At the HSE06 hybrid DFT level, chlorine on the oxygen site in a-O-Sr-Ti (20 at.% Sr and 20 at.% Ti, balance O) (arithmetic mean over sites) (remark: this method failed its lab check; a learned potential made the glass) shows a (1+/0) CTL above the VBM of 3.89 eV and a (1+/0) CTL below the CBM of 0.92 eV.

According to HSE06 hybrid DFT, F on O's site in amorphous MgAl2O4 (mean over sites) (remark: this method failed its lab check; a learned potential made the glass) has a (0/1-) CTL above the VBM of 4.32 eV and a (0/1-) CTL below the CBM of 0.85 eV.

According to r2SCAN meta-GGA, potassium at an interstitial site in a-O-Te (33.3 at.% Te, balance O) (arithmetic mean over sites) (remark: the same calculation in HSE06 failed its lab check; a learned potential made the glass) has a (1+/0) CTL above the VBM of 2.42 eV.

According to HSE06 hybrid DFT, Sn on Si's site in amorphous HfSiO4 (mean over sites) (remark: this method failed its lab check; a learned potential made the glass) has a (1+/0) CTL above the VBM of 0.60 eV, a (1+/0) CTL below the CBM of 5.34 eV, a (0/1-) CTL above the VBM of 4.18 eV, a (0/1-) CTL below the CBM of 1.76 eV, a (1-/2-) CTL above the VBM of 3.33 eV and a (1-/2-) CTL below the CBM of 2.61 eV.

At the r2SCAN meta-GGA level, Sc on Ti's site in amorphous TiO2 (mean over sites) (remark: the same calculation in HSE06 failed its lab check; a learned potential made the glass) shows a (0/1-) CTL above the VBM of 0.49 eV.

According to HSE06 hybrid DFT, C on O's site in amorphous ZrO2 (mean over sites) (remark: this method failed its lab check; a learned potential made the glass) has a (2+/0) CTL above the VBM of 3.14 eV, a (2+/0) CTL below the CBM of 2.07 eV, a (0/2-) CTL above the VBM of 3.20 eV, a (0/2-) CTL below the CBM of 2.00 eV, a (1+/2-) CTL above the VBM of 3.20 eV and a (1+/2-) CTL below the CBM of 2.01 eV.

At the r2SCAN meta-GGA level, carbon on the oxygen site in a-O-Al-Hf (25 at.% Al and 12.5 at.% Hf, balance O) (arithmetic mean over sites) (remark: the same calculation in HSE06 failed its lab check; a learned potential made the glass) shows a (2+/1+) CTL above the VBM of 1.86 eV, a (1+/0) CTL above the VBM of 2.23 eV, a (0/1-) CTL above the VBM of 2.63 eV, a (1-/2-) CTL above the VBM of 2.92 eV, a (2+/0) CTL above the VBM of 2.04 eV and a (0/2-) CTL above the VBM of 2.78 eV.

At the HSE06 hybrid DFT level, chlorine on the nitrogen site in a-Al-O-N (42.9 at.% O and 14.3 at.% N, balance Al) (arithmetic mean over sites) (remark: this method failed its lab check in oxides; a learned potential made the glass; the carrier often lies away from the defect) shows a (2+/0) CTL above the VBM of 3.46 eV and a (2+/0) CTL below the CBM of 1.11 eV.

According to HSE06 hybrid DFT, potassium at an interstitial site in a-O-Al (40 at.% Al, balance O) (arithmetic mean over sites) (remark: this method failed its lab check; a learned potential made the glass; the carrier often lies away from the defect) has a (1+/0) CTL above the VBM of 5.28 eV and a (1+/0) CTL below the CBM of 0.18 eV.

At the HSE06 hybrid DFT level, carbon on the nitrogen site in a-O-Hf-Si-N (18.2 at.% Hf, 18.2 at.% Si and 18.2 at.% N, balance O) (arithmetic mean over sites) (remark: this method failed its lab check in oxides; a learned potential made the glass) shows a (2+/0) CTL above the VBM of 1.49 eV, a (2+/0) CTL below the CBM of 2.89 eV, a (1+/1-) CTL above the VBM of 1.68 eV, a (1+/1-) CTL below the CBM of 2.71 eV, a (2+/1-) CTL above the VBM of 1.59 eV and a (2+/1-) CTL below the CBM of 2.80 eV.

At the HSE06 hybrid DFT level, nickel at an interstitial site in a-O-In-Ga-Zn (14.3 at.% In, 14.3 at.% Ga and 14.3 at.% Zn, balance O) (arithmetic mean over sites) (remark: this method failed its lab check; a learned potential made the glass; often metastable) shows a (2+/1+) CTL above the VBM of 2.70 eV and a (2+/1+) CTL below the CBM of 0.00 eV.

According to r2SCAN meta-GGA, interstitial H in amorphous Ga2O3 (mean over sites) (remark: the same calculation in HSE06 failed its lab check; a learned potential made the glass) has a (1+/1-) CTL above the VBM of 2.93 eV.

At the r2SCAN meta-GGA level, gadolinium on the tantalum site in a-O-Ta (28.6 at.% Ta, balance O) (arithmetic mean over sites) (remark: the same calculation in HSE06 failed its lab check; a learned potential made the glass) shows a (0/1-) CTL above the VBM of 1.36 eV, a (1-/2-) CTL above the VBM of 0.79 eV and a (0/2-) CTL above the VBM of 1.08 eV.

According to HSE06 hybrid DFT, germanium on the silicon site in a-O-Zr-Si (16.7 at.% Zr and 16.7 at.% Si, balance O) (arithmetic mean over sites) (remark: this method failed its lab check; a learned potential made the glass; the carrier often lies away from the defect) has a (1+/0) CTL above the VBM of 0.73 eV and a (1+/0) CTL below the CBM of 4.83 eV.

According to HSE06 hybrid DFT, Ge on Si's site in amorphous SiO2 (mean over sites) (remark: this method failed its lab check; a learned potential made the glass; HSE06 spreads holes too much in silica) has a (0/1-) CTL above the VBM of 6.76 eV, a (0/1-) CTL below the CBM of 0.73 eV, a (1-/2-) CTL above the VBM of 6.44 eV, a (1-/2-) CTL below the CBM of 1.05 eV, a (0/2-) CTL above the VBM of 6.60 eV and a (0/2-) CTL below the CBM of 0.89 eV.

According to r2SCAN meta-GGA, S on O's site in amorphous WO3 (mean over sites) (remark: the same calculation in HSE06 failed its lab check; a learned potential made the glass) has a (2+/1+) CTL above the VBM of 2.06 eV, a (1+/0) CTL above the VBM of 1.06 eV, a (0/1-) CTL above the VBM of 2.62 eV and a (2+/0) CTL above the VBM of 1.56 eV.